According to PBEsol on rescaled r2SCAN geometries, P trapped at a vacancy in Mo (Im-3m, No. 229) (equilibrium vacancies, 1 bar P2, compound formation excluded) (remark: not checked against measurements; beyond the dilute limit, so only a formal value) has a log10 of the phosphorus solubility (atoms per host atom) at 100 °C of 15.7, a log10 of the phosphorus solubility (atoms per host atom) at 400 °C of 7.0 and a log10 of the phosphorus solubility (atoms per host atom) at 800 °C of 3.0.